First-principles data

SrAsH in R3m, +1.5% biaxial strain in the (0001) plane by WC → energy at which optical absorption first reaches 10 per micrometre 1.806 eV, reflectivity R(λ = 589 nm) 32.77 %, refractive index at a wavelength of 589 nm 3.463, absorption index k at 589 nm 0.828, refractive index at a wavelength of 193 nm 1.493, absorption index k at 193 nm 1.927